Simulation summary

We ran DFT (r2SCAN) on an In atom (neighbours O at 2.05, 2.10, 2.21, 2.25 and 2.26 Å; nearest metal Ga at 3.01 Å; 4.67 Å from the defect) at an O vacancy holding one H (charge 0; as H on metal; the missing O was bonded to 1 In and 3 Zn; nearest metals Zn at 1.9 Å, Zn at 2.1 Å, Zn at 2.3 Å, In at 2.5 Å and Ga at 3.7 Å) in amorphous InGaZnO4 cooled from the melt at 270 K/ps (remark: not checked against measurements; a learned potential made the glass; the structure isn't a minimum in HSE06; this method's Ga and In couplings were 30 to 70% too small in two measured radicals; the isotropic part lacks core polarization; this form is never the stable one in HSE06) and found that its isotropic ¹¹⁵In hyperfine coupling is 240 MHz, its principal ¹¹⁵In hyperfine value (smallest in size) is 227 MHz, its principal ¹¹⁵In hyperfine value (middle in size) is 230 MHz and its principal ¹¹⁵In hyperfine value (largest in size) is 263 MHz.
We ran LAK on r²SCAN geometries on an In atom (neighbours O at 2.10, 2.10, 2.13 and 2.17 Å; nearest metal In at 3.25 Å; 2.25 Å from the defect) with the most spin in its sphere at an O vacancy holding one H (charge 0; as H on metal; the missing O was bonded to 2 In and 2 Ga; nearest metals Ga at 2.0 Å, In at 2.1 Å, Ga at 2.2 Å, In at 2.2 Å and Zn at 3.4 Å) in a-InGaZnO (In:Ga:Zn = 2:3:1) (remark: not checked against measurements; a learned potential made the glass; it may ionize in a larger cell; the isotropic part lacks core polarization; this form is never the stable one in HSE06) and found that its isotropic ¹¹⁵In hyperfine coupling is 4051 MHz, its principal ¹¹⁵In hyperfine value (smallest in size) is 3967 MHz, its principal ¹¹⁵In hyperfine value (middle in size) is 3973 MHz and its principal ¹¹⁵In hyperfine value (largest in size) is 4211 MHz.